Calculated properties

Calculations on inverse Heusler Mn2FeGa (space group F-43m, no. 216) ((001) biaxial strain, ε = -1%) with PBEsol (remark: doubtful) yield a lowest optical phonon frequency at Γ (imaginary shown as negative) of 198.0 cm^-1.

With PET-OMAD-S (machine-learned potential), we obtain for tetragonal MgLa2Y (space group P4/mmm, no. 123) (remark: doubtful: it relaxed to a cell whose proportions differ from the given one's by over 8%) a lowest optical phonon frequency at Γ (imaginary shown as negative) of -81.66 cm^-1.

With PBEsol, we obtain for orthorhombic V2BC (space group Amm2, no. 38) (using the Ti2BC cell parameters) a lowest optical phonon frequency at Γ (imaginary shown as negative) of 219.0 cm^-1.

Calculations on rhombohedral KBrCl2 (space group R-3m, no. 166) with r2SCAN yield a lowest optical phonon frequency at Γ (imaginary shown as negative) of 82.39 cm^-1, a relative permittivity ε_r (electronic contribution, averaged over directions) of 2.508, a directionally averaged long-wavelength refractive index of 1.584 and a birefringence Δn (n_e − n_o) of 0.546.

Calculations on tetragonal RuSn2 (space group I4/mcm, no. 140) ((110)-plane biaxial strain: +2%, cell clamped out of plane) with PBEsol yield a lowest optical phonon frequency at Γ (imaginary shown as negative) of 70.07 cm^-1.

With PBEsol, we obtain for cubic MgHf3O4 (space group Pm-3m, no. 221) a lowest optical phonon frequency at Γ (imaginary shown as negative) of -330.4 cm^-1.

Calculations on 2H-tungsten(IV) selenide with PET-OMAD-S+D3(BJ) (machine-learned potential) yield a lowest optical phonon frequency at Γ (imaginary shown as negative) of 29.59 cm^-1.

With r2SCAN, we obtain for tetragonal Cs2SrF4 (space group I4/mmm, no. 139) ((001) biaxial strain, ε = +0.5%) a lowest optical phonon frequency at Γ (imaginary shown as negative) of 29.13 cm^-1, a relative permittivity ε_r (electronic contribution, averaged over directions) of 2.152, a directionally averaged long-wavelength refractive index of 1.467 and a birefringence Δn (n_e − n_o) of 0.015.

Calculations on cubic MoZn4 (space group Im-3m, no. 229) with HISS (remark: doubtful) yield a lowest optical phonon frequency at Γ (imaginary shown as negative) of 40.07 cm^-1.

Calculations on tetragonal ZrNbMo (space group I4mm, no. 107) with MACE-MPA-0 (machine-learned potential) yield a lowest optical phonon frequency at Γ (imaginary shown as negative) of 127.8 cm^-1.

Calculations on trigonal TaCrC (space group P3m1, no. 156) ((11-20) biaxial strain, ε = -0.75%) with PET-OMat-S (machine-learned potential) yield a lowest optical phonon frequency at Γ (imaginary shown as negative) of 173.1 cm^-1.

With SevenNet-0 (machine-learned potential), we obtain for hexagonal V4InC2Sb (space group P-6m2, no. 187) a lowest optical phonon frequency at Γ (imaginary shown as negative) of 57.80 cm^-1.

Calculations on InAlSe3 (space group R32) with PET-OMAD-S (machine-learned potential) yield a lowest optical phonon frequency at Γ (imaginary shown as negative) of 62.39 cm^-1.

Calculations on rhombohedral Na2H6GeO6 (space group R-3, no. 148) with PBEsol yield a lowest optical phonon frequency at Γ (imaginary shown as negative) of 110.1 cm^-1, a relative permittivity ε_r (electronic contribution, averaged over directions) of 2.812, a directionally averaged long-wavelength refractive index of 1.677 and a birefringence Δn (n_e − n_o) of 0.037.

Calculations on orthorhombic Ti2Hf2CN3 (space group Imm2, no. 44) with PET-OMat-S (machine-learned potential) yield a lowest optical phonon frequency at Γ (imaginary shown as negative) of 156.1 cm^-1.

With SevenNet-0 (machine-learned potential), we obtain for rhombohedral Ba2Mg3Ge (space group R-3m, no. 166) a lowest optical phonon frequency at Γ (imaginary shown as negative) of 43.18 cm^-1.

With r2SCAN, we obtain for cubic Ba2ZrPbO6 (space group Fm-3m, no. 225) (uniaxially strained by +0.5% along [111]) a lowest optical phonon frequency at Γ (imaginary shown as negative) of -78.92 cm^-1, a relative permittivity ε_r (electronic contribution, averaged over directions) of 4.736, a directionally averaged long-wavelength refractive index of 2.176 and a birefringence Δn (n_e − n_o) of 0.005.

With HSE06+D3(BJ), we obtain for ZrTe2 (space group R-3m) (at 4.5 GPa) a lowest optical phonon frequency at Γ (imaginary shown as negative) of 108.9 cm^-1.

With r2SCAN, we obtain for tetragonal SrGaAlTe4 (space group P4/nbm, no. 125) a lowest optical phonon frequency at Γ (imaginary shown as negative) of 42.84 cm^-1, a relative permittivity ε_r (electronic contribution, averaged over directions) of 7.013 and a directionally averaged long-wavelength refractive index of 2.648.

With r2SCAN+D3(BJ), we obtain for tetragonal ordered Sr0.5Ca0.5HfN2 (space group P4mm, no. 99) ((001) biaxial strain, ε = -0.8%) a lowest optical phonon frequency at Γ (imaginary shown as negative) of -34.78 cm^-1, a relative permittivity ε_r (electronic contribution, averaged over directions) of 6.007, a directionally averaged long-wavelength refractive index of 2.451 and a birefringence Δn (n_e − n_o) of 0.036.

Calculations on cubic TaCo2Al (space group Fm-3m, no. 225) ((001) biaxial strain, ε = -2.25%) with SevenNet-0 (machine-learned potential) yield a lowest optical phonon frequency at Γ (imaginary shown as negative) of 64.45 cm^-1.

Calculations on rhombohedral ordered NaMg0.5Hg0.5F3 (space group R3, no. 146) (uniaxially strained by +1% along [1-100]) with r2SCAN yield a lowest optical phonon frequency at Γ (imaginary shown as negative) of 104.1 cm^-1, a relative permittivity ε_r (electronic contribution, averaged over directions) of 2.213 and a directionally averaged long-wavelength refractive index of 1.488.

Calculations on Mo2NiGa (space group F-43m) (on the lattice of Fe2NiGa) with PBEsol yield a lowest optical phonon frequency at Γ (imaginary shown as negative) of 217.9 cm^-1.

With r2SCAN, we obtain for orthorhombic In2BN2P (space group Imm2, no. 44) a lowest optical phonon frequency at Γ (imaginary shown as negative) of 109.6 cm^-1.

Calculations on monoclinic Na2Cu2ZrO4 (space group C2/m, no. 12) with PBEsol yield a lowest optical phonon frequency at Γ (imaginary shown as negative) of 65.91 cm^-1.

With r2SCAN, we obtain for Al2TaC3 (space group P-3m1) (+2% biaxial strain in the (10-10) plane, other dimensions held) a lowest optical phonon frequency at Γ (imaginary shown as negative) of -48.95 cm^-1.

Calculations on monoclinic Cs2KInBr4 (space group P2/m, no. 10) (under 1.5 GPa) with r2SCAN yield a lowest optical phonon frequency at Γ (imaginary shown as negative) of 13.99 cm^-1, a relative permittivity ε_r (electronic contribution, averaged over directions) of 3.132 and a directionally averaged long-wavelength refractive index of 1.770.

Calculations on trigonal NiAuPb2 (space group P-3m1, no. 164) ((10-10) biaxial strain, ε = -1.2%) with PBEsol yield a lowest optical phonon frequency at Γ (imaginary shown as negative) of 80.31 cm^-1.

Calculations on tetragonal Au2AgZn (space group P4/mmm, no. 123) (under 6 GPa) with PBEsol yield a lowest optical phonon frequency at Γ (imaginary shown as negative) of 73.26 cm^-1.

Calculations on monoclinic sulfuric anhydride (space group P21/c, no. 14) (+1.5% shear deformation between [001] and [010]) with SevenNet-l3i5+D3(BJ) (machine-learned potential) yield a lowest optical phonon frequency at Γ (imaginary shown as negative) of 34.71 cm^-1.

Calculations on hexagonal LuZr3 (space group P-6m2, no. 187) with HSE06 yield a lowest optical phonon frequency at Γ (imaginary shown as negative) of 68.08 cm^-1.

Calculations on monoclinic SiPtO4 (space group P2/m, no. 10) with AM05 yield a lowest optical phonon frequency at Γ (imaginary shown as negative) of 144.4 cm^-1.